Simulation summary

MgZn3S4 [P-43m] was studied in WC, where its V/N equals 20.5 Å^3/atom.
Within HSE06 hybrid DFT, CaHgCl2 [R-3m] ([0001]–[11-20] shear strain: +1.12%) is found to have a calculated electronic band gap of 3.61 eV.
MgNb2O6 [P21/c] was studied in r²SCAN+D3(BJ) (remark: doubtful: it includes the strain energy of another functional's geometry), where its E − E(Pbcn) equals 86.12 meV per atom.
MgBe3Se3Te [Pmm2] was studied in TPSSh, where its calculated lowest direct bandgap equals 2.791 eV.
Ca2AgIn [P4/mmm] was studied in r²SCAN-L, where its density of states N(E) averaged over approximately EF ± 0.2 eV equals 0.649 states/eV per atom.
Within PET-OMat-S (machine-learned potential), Ni7Ge [Fm-3m] (+3.6% biaxial strain in the (001) plane) is found to have a lowest ω_opt(Γ) (< 0 if imaginary) of 80.86 cm-1.
Within DFT (PBEsol), Ni9CdIn2 [P-3m1] (in the unit cell of Pt9CdIn2) is found to have a lowest ω_opt(Γ) (< 0 if imaginary) of -62.65 cm-1.
Within PET-OMat-S (machine-learned potential), LaTi2Zn [P4mm] is found to have an elastic stiffness coefficient c44 of 30.10 GPa, a Poisson's ratio (Voigt–Reuss–Hill average) of 0.328, a polycrystalline longitudinal sound velocity of 4.095 km/s, a vt (polycrystal) of 2.073 km/s and a Debye temperature (elastic) of 250.6 K.
Fe3PbSi2 [P-6m2] was studied in PBEsol+SOC, where its density of states N(E) averaged over approximately EF ± 0.2 eV equals 0.935 states/eV per atom, its largest on-site spin moment equals 1.597 μ_B and its maximum absolute local orbital moment equals 0.047 μ_B.
Ca2AlAsO6 [Fm-3m] (in the unit cell of Sr2AlAsO6) was studied in DD-r²SCANH, where its calculated electronic band gap equals 4.61 eV.
Within HLE16, Cs2KInBrCl3 [Pm] is found to have an effective mass of electrons of 1.04 m_0.
Within DFT (PBEsol), ZnSiN2 [P3m1] (remark: doubtful) is found to have an average ε∞ of 5.908 and a static refractive index n(0) averaged over directions of 2.431. As measured, ZnSiN2 (Pna21) has a refractive index of 2.205 (film, at 676.4 nm, along c, TE max guided mode, assumed to be n_z).
Within r2SCAN meta-GGA, MoB-type WB is found to have an electron-phonon resistivity at 300 K of 14.9 uOhm cm. When WB (β, orthorhombic Bf CrB-type, Cmcm) is measured, the resistivity is 25 μΩ cm.
SrCaPI [R3m] was studied in DFT (PBEsol), where its static refractive index n(0) averaged over directions equals 2.471.
BeZn3S4 [P-43m] was studied in PET-OMat-S+D3(BJ) (machine-learned potential), where its average κL at room temperature equals 18.97 W m-1 K-1 and its average lattice thermal conductivity of the isotopically pure crystal at room temperature equals 20.59 W m-1 K-1.
Within SevenNet-l3i5+D3(BJ) (machine-learned potential), ScPO4 [P2/c] is found to have a lowest ω_opt(Γ) (< 0 if imaginary) of 143.5 cm-1.
MgAl2Se4 spinel was studied in GW (G0W0 from r²SCAN), where its calculated electronic band gap equals 2.96 eV.
TiP2O6F2 [P-3] was studied in r²SCAN+D3(BJ) (remark: doubtful), where its effective mass of electrons equals 2.51 m_0.
Cs2GaCl5 [I4mm] (in the unit cell of Cs2InCl5) was studied in DD-r²SCANH, where its calculated lowest direct bandgap equals 7.315 eV.
PtCuNi2 [P4/mmm] was studied in MACE-MPA-0 (machine-learned potential), where its Γ-point frequency of the computational cell's topmost phonon branch equals 258.1 cm-1 and its mixing enthalpy with respect to Pm-3m PtNi3 and Pm-3m PtCu3 equals 37.57 meV per atom.
Within r2SCAN meta-GGA, LaPt2Al [R-3m] is found to have an electron-phonon resistivity at 300 K of 19.0 uOhm cm.
TaPd [P4/mmm] was studied in WC, where its V/N equals 15.8 Å^3/atom.
Within MS1, CdZn3S4 [Amm2] (-0.8% (001) biaxial strain) is found to have an E(ε) − E(0) of 0.916 meV per atom and an average in-plane stress (tensile positive) of -0.668 GPa.
V2Ga [I4/mmm] was studied in OFR2, where its V/N equals 13.5 Å^3/atom.
AgHS [Aem2] was studied in DFT-LDA, where its ΔEf equals -0.21 eV per atom.
Ga7PAs4Sb2 [R3m] was studied in AM05, where its calculated electronic band gap equals 0.00 eV.
Cs2Ag2TiS4 [C222] was studied in r²SCAN+rVV10 (remark: doubtful: it includes the strain energy of another functional's geometry), where its ΔEf equals -1.23 eV per atom.
TaW2Si6 [C222] was studied in DFT (PBEsol) (remark: without LO-TO splitting), where its maximum zone-center phonon frequency (no LO-TO splitting) equals 432 cm-1.
Within DFT (PBEsol), MgIn3 [Fmmm] is found to have a density of states N(E) averaged over approximately EF ± 0.4 eV of 0.409 states/eV per atom and a Γ-point frequency of the computational cell's topmost phonon branch of 170.7 cm-1.
Within DFT-LDA, HgScAu2Si2 [P-6m2] (+3% (0001) biaxial strain) is found to have a V/N of 17.9 Å^3/atom.
Within r2SCAN meta-GGA, Ag4RhCu [I422] is found to have a ΔEf of 0.25 eV per atom.
Within PET-OMat-S (machine-learned potential), InGa3Sb4 [R3m] is found to have a shear modulus (VRH average) of 23.51 GPa, a VRH Young's modulus of 58.88 GPa, an elastic stiffness coefficient c11 of 73.38 GPa, an elastic stiffness coefficient c12 of 23.50 GPa, an elastic stiffness coefficient c13 of 19.55 GPa and an elastic stiffness coefficient c33 of 84.37 GPa.